Crystal & Symmetry & System & Functional & Remark & Result & lab value \\
\hline
Al4P2AsSb & Cm & (010) surface, 10.1 Å film & LAK & - & calculated energy band gap 1.2 eV & - \\
rhombohedral In$_3$GaO$_6$ & R3, rhombohedral & Al$_\text{Ga}$ center, 1-in-4 replacement & LDA & - & calculated maximum gap around the Fermi energy 1.062 eV; calculated occupied-unoccupied gap 1.062 eV & - \\
tetragonal IrNiCuAl$_3$ & P4mm, tetragonal & (110) slab, thickness t = 4.2 Å & BLYP & doubtful: it includes the strain energy of another functional's geometry & surface energy per unit area 1.1 J/m2 & - \\
BiGaO3 & R3c & neutral Bi-on-Ga antisite, 30-atom cell, from the pure elements & r²SCAN+D3(BJ) & - & formation enthalpy 4.5 eV & - \\
monoclinic Bi$_2$Sb$_2$Te$_3$Se$_3$ & Pm, monoclinic & - & PBE+D3(BJ) & - & mixing energy relative to BiSbTe$_3$ and BiSbSe$_3$ in the R3m structure 16.31 meV/atom & - \\
C & Fd-3m & (111) surface, 6.2 Å film, hydrogen-capped & HSE06 & - & calculated E$_g$^dir 3.651 eV & bulk C (diamond, Fd-3m): smallest direct gap = 7.2 eV (298 K) \\
LaScTa2O8 & Cm, No. 8 & - & PBEsol & - & formation energy -3.2 eV atom⁻¹ & - \\
monoclinic InGaAlSbAs$_2$ & Pm, monoclinic & - & r2SCAN & - & density 5.005 g/cc; mean nearest-neighbour (NN) spacing 2.529 Å; a-axis lattice constant 7.322 Å; unit cell dimension b 4.236 Å; cell length c 10.34 Å; ∠(a, c) of the conventional cell 90.24 degrees & - \\
tetragonal RhCuAl$_4$ & I422, tetragonal & (100) slab, thickness t = 9.0 Å & PBE & - & surface energy per unit area 1.5 J/m2 & - \\
Ti2CN & R-3m & (11-20) surface, 6.0 Å film & LDA & - & density of states N(E) averaged over approximately E$_F$ ± 0.2 eV 0.539 states/eV per atom & - \\
rhombohedral bismuth(III) telluride & R$\bar{3}$m, rhombohedral & nanosheet, number of layers: 2 & PBE+D3(BJ) & - & energy of cleavage 0.5 J/m2 & - \\
hexagonal Co$_3$Si & P6$_3$/mmc, hexagonal & - & PBEsol & - & density of states N(E) averaged over approximately E$_F$ ± 0.2 eV 1.107 states/eV per atom & - \\